Computed values

W2NbTaC4 (P2/m) (biaxially strained by +0.5% in the (100) plane) was studied in PET-OMat-S (machine-learned potential), where its elastic strain energy equals 0.879 meV/atom and its mean biaxial stress (tension positive) equals 2.557 GPa.
SiGe (P3m1) (biaxially strained by +1.5% in the (0001) plane) was studied in Tersoff (force field), where its elastic strain energy equals 5.848 meV/atom and its mean biaxial stress (tension positive) equals 2.869 GPa.
Within MACE-MPA-0 (machine-learned potential), CrMnB8 (C2/m) (+1.2% uniaxial strain along [100]) is found to have an elastic strain energy of 1.662 meV/atom and a uniaxial stress σ (positive in tension) of 5.930 GPa.
Within rVV10, C (Fmmm) (shear strain of +1.5% between the [010] and [001] directions) is found to have an elastic strain energy of -0.002 meV/atom and a shear stress of -0.036 GPa.
Zr3Hf2C5 (R-3m) (uniaxial strain ∥ [1-100]: -1.5%, transverse dimensions constant) was studied in PET-OMAD-S (machine-learned potential), where its elastic strain energy equals 3.664 meV/atom and its uniaxial stress σ (positive in tension) equals -6.325 GPa.
TiMo6Al (Pm-3) (-3% uniaxial strain along [111]) was studied in EAM (force field), where its elastic strain energy equals 10.74 meV/atom and its uniaxial stress σ (positive in tension) equals -6.797 GPa.
tetragonal BaTiO3 (P4mm) (+2.4% biaxial strain in the (100) plane, other dimensions held) was studied in PW91 (remark: doubtful: it includes the strain energy of another functional's geometry), where its elastic strain energy equals -16.46 meV/atom.
Within PET-OMat-S (machine-learned potential), Ga8P7Sb (Cm) (+3% uniaxial strain parallel to [010]) is found to have an elastic strain energy of 6.442 meV/atom and a uniaxial stress σ (positive in tension) of 3.073 GPa.
Within PBE+D3(BJ), Mo2SSe2Te (P3m1) (-1.6% biaxial strain in the (0001) plane) is found to have an elastic strain energy of 7.538 meV/atom and a mean biaxial stress (tension positive) of -3.718 GPa.
Within DFT (PBEsol), Mg3CdS2Se2 (Cmm2) (+1.5% (001) biaxial strain, out-of-plane dimension fixed) is found to have an elastic strain energy of 3.568 meV/atom and a mean biaxial stress (tension positive) of 1.601 GPa.
lonsdaleite Ge (shear strain of +2.4% between the [11-20] and [0001] directions) was studied in DFT (PBE), where its elastic strain energy equals 1.531 meV/atom and its shear stress equals 0.853 GPa.
Na2Mg5Sn3 (I4/mmm) (+1.5% biaxial strain in the (001) plane) was studied in MACE-MPA-0 (machine-learned potential), where its elastic strain energy equals 0.707 meV/atom and its mean biaxial stress (tension positive) equals 0.269 GPa.
CoNi4Si10 (I4/m) (-2% biaxial strain in the (001) plane) was studied in DFT (r2SCAN) (remark: doubtful), where its elastic strain energy equals 7.688 meV/atom.
Within SevenNet-0 (machine-learned potential), Ti2NbHfO8 (Cmm2) (shear strain of +4.5% between the [100] and [001] directions) is found to have an elastic strain energy of 6.373 meV/atom and a shear stress of 3.914 GPa.
Within DFT (PBEsol), NbBiTe4 (Imma) (biaxially strained by -0.5% in the (010) plane) is found to have an elastic strain energy of 0.222 meV/atom and a mean biaxial stress (tension positive) of -0.204 GPa.
InSc4N5 (I4/mmm) (+3% uniaxial strain parallel to [110]) was studied in DFT (PBEsol), where its elastic strain energy equals 9.307 meV/atom and its uniaxial stress σ (positive in tension) equals 8.388 GPa.
Within PET-OMat-S (machine-learned potential), SnSi4Ge5 (I-4m2) (-2.4% biaxial strain in the (001) plane) is found to have an elastic strain energy of 10.38 meV/atom and a mean biaxial stress (tension positive) of -3.036 GPa.
Within Stillinger-Weber (force field), Hg3Cd5Te8 (Pm) (biaxially strained by -3% in the (010) plane) is found to have an elastic strain energy of 13.67 meV/atom and a mean biaxial stress (tension positive) of -2.170 GPa.
tetragonal Mo2N (biaxially strained by +3.6% in the (001) plane) was studied in PET-OMAD-S (machine-learned potential), where its elastic strain energy equals 43.54 meV/atom and its mean biaxial stress (tension positive) equals 15.82 GPa.
CdHg3Se4 (P-43m) (-1.5% biaxial strain in the (001) plane, other dimensions held) was studied in PET-MAD-S 1.6 (machine-learned potential), where its elastic strain energy equals 4.176 meV/atom and its mean biaxial stress (tension positive) equals -1.567 GPa.
Within SCAN, calcite-type ScBO3 (R-3c) (shear strain of +2.4% between the [0001] and [1-100] directions) is found to have an elastic strain energy of 1.554 meV/atom and a shear stress of 2.045 GPa.
Within PET-OMAD-S+D3(BJ) (machine-learned potential), Ge2SiN4 (Cc) (+2.4% (001) biaxial strain, out-of-plane dimension fixed) is found to have an elastic strain energy of 19.06 meV/atom and a mean biaxial stress (tension positive) of 11.42 GPa.
Within DFT (PBE), GaAlN2 (P3m1) (+1.5% biaxial strain in the (0001) plane) is found to have an elastic strain energy of 6.316 meV/atom and a mean biaxial stress (tension positive) of 6.004 GPa.
Within DFT (PBEsol), GaIn4P3As2 (R3m) (biaxially strained by -1.2% in the (0001) plane) is found to have an elastic strain energy of 3.256 meV/atom and a mean biaxial stress (tension positive) of -1.656 GPa.